Computed values

An ultrathin sheet of Ge4SSeTe2 (No. 6) (2-layer slab) was studied in DFT (LDA) (remark: doubtful), where its cleaving energy equals 0.4 J/m².
Within DFT-PBEsol, GaAlNP (No. 160) (remark: doubtful: it includes the strain energy of another functional's geometry) is found to have an E_f of -0.4 eV atom⁻¹.
Copper-site silver (Ag_Cu) in LiBeIrCu (No. 216) (sublattice concentration 1/8) was studied in DFT-PBEsol, where its electronic DOS in a window of about ±0.4 eV centered on the Fermi energy equals 0.264 states/eV per atom.
An ultrathin sheet of Zr2PtSe2S4 was studied in MS2 (remark: doubtful: it includes the strain energy of another functional's geometry), where its alloy formation energy referenced to the corresponding Zr3Se2S4 and Pt3Se2S4 sheets equals 67.11 meV atom⁻¹.
TaWS3Te (No. 156) was studied in optB88-vdW, where its compression modulus equals 55 GPa.
Within PBE+D3(BJ), Bi substituting for Te in InGa3TeSe3 (P3m1) (1 in 4) (remark: doubtful) is found to have a total magnetic moment per cell of 0.444 Bohr magnetons and a largest on-site spin moment of 0.107 Bohr magnetons.
The (100) surface of RuAl2 (I4/mmm) (4.7 Å film) was studied in hybrid DFT (HSE06), where its work function Φ equals 4.3 eV.
A neutral indium-on-aluminum antisite (In_Al) in InAlO3 (No. 161) (40-atom simulation cell) was studied in HSE06@PBE, where its computed maximum bandgap in the neighbourhood of the Fermi energy equals 3.818 eV and its computed occupied-unoccupied gap equals 3.818 eV.
Within DFT-PBEsol, a neutral vacancy on the oxygen sublattice (V_O) (site 4 of 4) in ZrO2 (No. 12) (36-atom supercell, O-rich conditions) is found to have a formation energy of 6.4 eV.
Within r²SCAN+D3(BJ), a sheet of Ga2TeSe (P-3m1) (3 layers) (remark: doubtful) is found to have an ionisation energy of 5.1 eV.
In the lab, undoped Si3N4 (amorphous) shows a band gap of 5.0 eV (stoichiometric). Within DFT-PBE, S substituting for N (site 1 of 2) in β-Si3N4 (P63/m) (1 in 16) is found to have a computed maximum bandgap in the neighbourhood of the Fermi energy of 3.193 eV and a computed occupied-unoccupied gap of 0.000 eV.
Within DFT (r2SCAN), the (100) facet of LaZnSbO (No. 129) (film thickness 4.2 Å) is found to have an electron affinity of 2.8 eV.
The (11-20) facet of TiNb4AlC2 (No. 187) (film thickness 4.6 Å) was studied in DFT-PBEsol, where its specific surface energy equals 2.8 J/m².
Within DFT-PBEsol, the (100) facet of YMnSi (No. 129) (film thickness 3.9 Å) is found to have a nearest-neighbor distance averaged over all atoms of 2.502 Å, a z_max − z_min of the slab's atomic positions of 2.037 Å and a shortest interatomic contact of 2.364 Å.
Experimentally, HfSi2 (Cmcm) has a work function of 4.51 eV (298 K). Within DFT (r2SCAN), the (001) facet of C49 HfSi2 (film thickness 3.6 Å) is found to have a work function Φ of 4.4 eV.
Y2VPO8 (I-4m2) was studied in DFT-PBEsol, where its conduction-band effective mass equals 1.76 m₀.